Calculated properties

According to hybrid DFT (HSE06), a neutral Cu antisite on the Al site (next to 3 Cu) in Y3CuAl3 (space group P-1) (pure-element reservoirs, 28-atom supercell) (remark: doubtful: it includes the strain energy of another functional's geometry) has a formation energy of 0.85 eV.
At the HISS level, In6Ga2Bi (010) (space group C2/m) (film thickness 9.4 Å) shows a work function of 4.09 eV.
At the HISS+SOC level, the (100) surface of Na2TlPS4 (space group I-42m) (10.6 Å film) shows an ionization potential of 6.51 eV.
According to r2SCAN-L, a Ga-for-Bi substitution in La2BiO2 (space group I4/mmm) (sublattice concentration 1/5) has a density of states within about 0.4 eV of the Fermi level of 0.302 states/eV per atom.
At the DFT-PBEsol level, MgNi2Al (110) (space group Fm-3m) (film thickness 6.2 Å) shows a density of states within about 0.2 eV of the Fermi level of 0.576 states/eV per atom.
According to DFT-PBEsol, InPS2Se2 (space group P1) has a computed widest gap near the Fermi level of 1.793 eV and a computed gap between filled and empty levels of 1.793 eV.
At the HSE12 level, the (110) surface of Zr5In3 (space group Fmmm) (10.2 Å film) shows a computed band gap of 0.00 eV.
At the r2SCAN+rVV10 level, YInO3 (space group P63cm) shows a formation energy of -2.92 eV/atom.
At the TM level, Rh5NiIn6 (space group P2/m) shows a density of states within about 0.4 eV of the Fermi level of 0.433 states/eV per atom.
According to SevenNet-l3i5 (machine-learned potential), Na2TeF6 (space group P312) has an elastic constant C44 of 12.81 GPa, a highest zone-centre vibration of the computed cell of 474.7 cm⁻¹, a Poisson's ratio (Hill average) of 0.295, a longitudinal speed of sound in a polycrystal of 3.585 km/s, a transverse speed of sound in a polycrystal of 1.933 km/s and an elastic Debye temperature of 255.3 K.
According to r2SCAN+D3(BJ)-ATM, Zr3In (space group P6_3/mmc) (remark: doubtful: the average over energy may be far from the value at the Fermi level itself, and can even change the other way) has a density of states within about 0.4 eV of the Fermi level of 0.866 states/eV per atom.
According to mBEEF, a neutral Ca-on-Ir antisite in CaMg4Ir (space group Pmma) (24-atom cell, from the pure elements) (remark: doubtful: it includes the strain energy of another functional's geometry) has a formation energy of 3.48 eV.
At the DFT-PBEsol level, SrCaNCl (space group R3m) (remark: without LO-TO splitting) shows a highest zone-center phonon of 411 cm-1.
At the r2SCAN+rVV10 level, BaNiRuGe2 (100) (space group I-4m2) (film thickness 8.1 Å) shows a surface energy of 1.32 J/m2.
According to r2SCAN+D3(BJ), a sheet of TaNi2Te2 (space group Pnma) (1 layer) has a formation energy of -0.31 eV/atom.
According to DFT-PBEsol, In3Ga2Al2As7 (space group I-4m2) has a computed widest gap near the Fermi level of 0.289 eV and a computed gap between filled and empty levels of 0.289 eV.